Calculated properties

According to DFT (PBEsol), PbSnBeSe3 (space group No. 11) has an average distance between Pb and its 7 nearest neighbours of 3.129 Å.